Calculated properties

When the reaction BCl3(g) + H* → BCl2* + HCl(g) (exchange with a surface group; the two bonds swap partners) at a surface Si atom on hydrogen-terminated Si(001)-2×1 surface (surface cell area 2.36 nm²) is calculated with transition-state theory on r2SCAN+rVV10 (remark: not checked against measurements), the log rate (base 10, s⁻¹ per free site) with the gas at 1 Torr as the initial state, at 400 °C is -6.9, the log rate (base 10, s⁻¹ per free site) with the gas at 1 Torr as the initial state, at 600 °C is -4.7, the log rate (base 10, s⁻¹ per free site) with the gas at 1 Torr as the initial state, at 800 °C is -3.3, the log rate (base 10, s⁻¹ per free site) with the gas at 1 Torr as the initial state, at 1000 °C is -2.3, the log10(k/s⁻¹) from the adsorbed state at 400 °C is 1.9 and the log10(k/s⁻¹) from the adsorbed state at 600 °C is 4.3.